DFT results

[GGA-PBEsol] magnesium at a coherent Σ3 (111)[1-10] twin boundary in face-centered cubic iridium, 1.3 at/nm² of solute (remark: the same calculation in r2SCAN missed its lab check): strongest-binding-site segregation energy, relative to the most stable site in bulk Ir (negative if bound) = -0.20 eV